Simulation summary

Compound  Space group  System  Theory  Remark  Highest Γ-point phonon frequency [cm⁻¹]
Cd4Hg2S4TeSe  #1  +1.5% biaxial strain parallel to (001)  Stillinger-Weber (force field)  without LO-TO splitting  355
K2CrOCl5  #8  -  hybrid DFT (HSE06)  without LO-TO splitting  969
Y2CoPdC  #123  -  DFT (PBEsol)  without LO-TO splitting  861
half-Heusler ZrPdSn  -  (111) biaxial strain, ε∥ = +2%, ε⊥ = 0  DFT (PBEsol)  without LO-TO splitting  190